Ti5TaRu6 [Cmmm] was studied in SCAN, where its DOS within ~0.4 eV of E_F equals 0.399 states/eV per atom. ordered PbSnSe0.5Te1.5 [C2/m] was studied in DFT (r2SCAN), where its calculated minimum direct energy gap equals 0.450 eV. RuPd5 [C2/m] was studied in LDA (VWN), where its DOS within ~0.2 eV of E_F equals 1.626 states/eV per atom. SrMgZnSi2 [P4/nmm] was studied in DFT (r2SCAN), where its mass per unit volume equals 3.745 g/cm^3 and its mean nearest-neighbour distance equals 2.676 Å. Within hybrid DFT (HSE06), Zr4Si2CN [P-3m1] is found to have a calculated bandgap of 0.00 eV. ordered Mg0.25Zn0.75Se0.75Te0.25 [P3m1] was studied in DFT (PBEsol) (remark: without LO-TO splitting), where its highest Γ-point phonon frequency equals 303 1/cm. KAg2AuS2 [C2/c] was studied in hybrid DFT (HSE06), where its calculated minimum direct energy gap equals 2.438 eV. Within hybrid DFT (HSE06), TiFeAs [P-62m] (remark: doubtful: a missing or small moment may come from starting with too little spin, or none) is found to have a DOS within ~0.2 eV of E_F of 0.435 states/eV per atom.